1. TiCrIr6 (P-6m2): SevenNet-0 (machine-learned potential) bulk modulus 285 GPa
2. CaOF (C2/m), +3.6% biaxial strain in the (001) plane: PBEsol (remark: doubtful: two programs disagree under PBEsol) hole effective mass mh* harmonically averaged over directions 7.504 m0, energy relative to the unstrained structure 11.35 meV/atom
3. Cs2CuBiCl6 (I4/mmm), at the lattice parameters of Cs2CuAuCl6: HSE06 calculated bandgap energy 2.14 eV
4. Ca2LuRuO6 (P4/mmm): PBEsol (remark: doubtful) spin polarization near EF 49.78 %